1. rhombohedral Ca2InSbO6 (R3): SevenNet-0+D3(BJ) (machine-learned potential) atomic volume 13 Å³/atom
2. orthorhombic WPd7Pt (Imm2): PET-OMat-S (machine-learned potential) atomic volume 15 Å³/atom